Simulation summary

1. amorphous SiO2 surface bearing 4.1 OH groups per nm², reaction [C2H3O2]* + Ti(NMe2)4 → NMe2* + [C2H3O2]Ti(NMe2)3 (Ti(NMe2)4 = tetrakis(dimethylamido)titanium) at a full inhibitor layer of acetic acid (bound by AcOH + OH* → C2H3O2* + H2O; 3.4 per nm²), less one molecule per cell,, 1.45 nm² periodic slab model: r²SCAN+rVV10 (remark: an unconfirmed saddle; one patch of a glass that a learned potential made; the slab has a lower form) Ti–O distance between the reacting atoms in the transition state 3.32 Å, N–Si distance between the reacting atoms in the transition state 2.55 Å, Ti–N distance between the reacting atoms in the transition state 2.02 Å, O–Si distance between the reacting atoms in the transition state 1.71 Å
2. amorphous Si3N4 with 4.3 NH2 and 4.3 NH per nm², reaction [C2H3O2]* + Ti(NMe2)4 → NMe2* + [C2H3O2]Ti(NMe2)3 (Ti(NMe2)4 = tetrakis(dimethylamido)titanium) at a full inhibitor layer of acetic acid (bound by AcOH + NH2* → C2H3O2* + NH3; 4.3 per nm²), 1.16 nm² cell: r²SCAN+rVV10 (remark: one patch of a glass that a learned potential made; the slab has a lower form) Ti–O distance between the reacting atoms in the transition state 2.22 Å, N–Si distance between the reacting atoms in the transition state 1.93 Å, Ti–N distance between the reacting atoms in the transition state 2.29 Å, O–Si distance between the reacting atoms in the transition state 2.47 Å